bare Si(111), with adatoms and rest atoms (2×2), Ga atom (in C2H6Ga; bonded to 2 C, and to Si of the surface) of reacted GaMe3 (split into C2H6Ga (on Si) and CH3 (on Si)), coverage 0.65 per nm² by r²SCAN on r²SCAN+rVV10 geometries (remark: the real surface's full reconstruction is left out; other products may be lower) -> ground-state q_Bader(Ga) 0.95 e, Bader charge of Ga with the core hole (hole charge included) 0.86 e, extra electrons in the adsorbate's Bader volumes with the core hole relative to the ground state (overestimate of charge transfer) 0.74
sulfur at the (10-13)[1-210] symmetric tilt grain boundary in hcp ruthenium, 1 solute atom per 0.67 nm² by DFT-r2SCAN (remark: not checked against measurements; the host has moments that may be an artifact) -> solute energy at the most stable free-surface site on either side of the fracture, relative to substitutional solution in bulk Ru (negative = segregates) -4.93 eV
amorphous oxide of In and Ga in the atomic ratio 1:2, O atom (bonded to 2 In and 2 Ga; 2.63 Å from the defect) at an O vacancy holding two H (charge +2; as one H on metal and a hydroxyl; the missing O was bonded to 3 Ga; nearest metals Ga at 1.8 Å, Ga at 2.3 Å, Ga at 2.7 Å, Ga at 3.0 Å and Ga at 3.0 Å) by HSE06 on r²SCAN geometries (remark: such values missed their lab check; a learned potential made the glass) -> ¹⁷O quadrupolar coupling constant C_Q -1.06 MHz
hydroxylated monoclinic ZrO2(001) surface bearing 7.5 bridging OH per nm², reaction O-H* + O-Zr(C5H5)(NMe2)2* → (O)2Zr(C5H5)(NMe2)* + HNMe2 (later ligand exchange; following O-H* + ZrCp(NMe2)3 → O-Zr(C5H5)(NMe2)2* + HNMe2; the grafted Zr is bonded to two O and one OH of the surface), cell area 1.07 nm² by r²SCAN+rVV10 -> difference in surface-normal dipole per cell, reacted surface without any gaseous product minus the step's starting surface (positive towards the vacuum) 0.01 e Å
amorphous oxide of In and Ga in the atomic ratio 2:1, In atom (bonded to 6 O at 2.11 to 2.32 Å), quenched sample no. 4, free of defects by r²SCAN with semicore states (remark: such values missed their lab check, which had only other elements; a learned potential made the glass) -> ¹¹⁵In C_Q 236 MHz
Ga-on-Si substitution near the Si3N4/polar GaN interfaces, 2.6 Å into the amorphous Si3N4 from interface 1, the Ga face, (0001), of GaN against Si3N4, at a site bonded to 4 N, Fermi level at the VBM of GaN, against α-Ga and Si by HISS (remark: one site in one model; the defect moves or rebonds away from this site; a hybrid's energy for a metal is a doubtful reference; not checked against measurements) -> E^f (q = 0) 3.99 eV, E^f (q = -1) 5.14 eV
aqueous-phase oxidation of In(OH)2(H2O)-AsH2 (a model cluster for InAs) with Br2 at the In-As bond, 3 additional explicit water molecules, 1 M etchant, stepwise oxidation by B3LYP-D4/C-PCM (remark: this method missed its lab check; rough, as its top isn't a saddle; the metal has fewer neighbors than in many solids, so may react far more easily than its film; the metal may hold too few waters; ωB97M-V's barriers on metals are below measured ones) -> free-energy increase ΔG at 25 °C between the two states identified by ωB97M-V as setting the barrier 8.6 kJ/mol
nitrided SiO2 layer on the basal faces of 4H-SiC, C atom (bonded to 3 Si at 1.83 to 1.85 Å and 1 Al at 1.91 Å; bonded to the added Al; 4.0 Å into the 4H-SiC from the interface at the Si face (0001) of 4H-SiC) at Al on Si's site with added H (charge 0; 1.5 Å into the 4H-SiC from the interface at the Si face (0001) of 4H-SiC) in a stack by PBEsol ΔSCF on HSE06 geometries (remark: atoms' shifts narrowly missed their lab check; one small model of the interface) -> C 1s binding energy shift with respect to the average in the interior of defect-free 4H-SiC -0.69 eV, initial-state (IS) core-level shift ΔE_IS of C 1s, with the mean binding energy inside defect-free 4H-SiC taken as zero -0.72 eV, final-state contribution to the C 1s core-level shift relative to the mean line inside defect-free 4H-SiC 0.03 eV
SiH2I2(ads) → SiH2I(ads) + I(ads) on WSi2(112) (tetragonal, Si termination, O precoverage 12.9 nm⁻²), supercell area of 1.24 nm² by harmonic transition-state theory on optB88-vdW//rev-vdW-DF2 (remark: the same calculation in rev-vdW-DF2 missed its lab check on clean surfaces' barriers; the surface itself rearranges; it may split as it lands; may include a further rebuilding of the surface; only an estimate, as no saddle converged) -> log10 k_fwd (s⁻¹) at 200 °C -3.0, log10 k_fwd (s⁻¹) at 300 °C -0.2, log10 k_fwd (s⁻¹) at 400 °C 1.8
cyclo[CCHCH2CH2CHCHCHCH] on Al/Cu-terminated (101)-oriented theta-CuAl2 by r²SCAN+rVV10//rev-vdW-DF2 (remark: the same calculation in rev-vdW-DF2 missed its lab check) -> E_form using CH4 gas and H2 gas as references 9.40 eV
monoclinic HfO2 (P21/c), Sr on Hf's site next to Ta on Hf's site, in its lowest form at each charge by DFT-r2SCAN (remark: the supercell may bias an open shell's anisotropy; not checked against measurements) -> strain derivative of the formation energy in charge state 0 under tensile biaxial strain in the (001) plane -167 meV/%, dE_f/dε (uniaxial stress ∥ [100], tensile ε > 0, q = 0) -31 meV/%
amorphous In-Ga-Zn-O (In:Ga:Zn = 1:1:2), In atom (bonded to 5 O; 2.74 Å from the defect) at an O vacancy (charge 0; the missing O was bonded to 1 In and 2 Zn; nearest metals Zn at 1.9 Å, Zn at 2.0 Å, Ga at 2.7 Å, In at 2.7 Å and Zn at 3.5 Å) by LAK on r²SCAN geometries (remark: such values missed their lab check, which had only other elements; a learned potential made the glass) -> ¹¹⁵In C_Q 282 MHz